Computed values

r2SCAN+rVV10 run on KICl (I4/mmm) finished: highest Γ-point phonon frequency without LO–TO splitting = 205 cm-1, position of the strongest Raman peak between 150 and 450 cm⁻¹ = 165 cm-1, dS/dΩ of the strongest Raman line within 150–450 cm⁻¹ = 2251.7 10⁻⁹ per cm and steradian, differential Raman cross-section per unit volume summed over all non-LO lines between 150 and 450 cm⁻¹ = 2567.1 10⁻⁹ per cm and steradian, area of the strongest Raman peak at 150–450 cm⁻¹ normalized to the total area above 50 cm⁻¹ (LO phonons omitted) = 62 %